compound & symmetry & method & result \\
\hline
TaNbPo$_{6}$ & Amm2 & r2SCAN+rVV10 & formation energy from the elements -0.14 eV/atom \\
VSbO$_{3}$ & Pnma & r2SCAN+U, with HSE06's ε∞ & static ε$_{r}$ 32.0 \\